Simulation summary

Within r2SCAN, monoclinic MoCs3N3 (No. 12) is found to have a formation energy of -0.4 eV atom⁻¹.
Within r²SCAN+rVV10, trigonal ZnCdSe2 (No. 156) is found to have a formation energy of -0.7 eV atom⁻¹.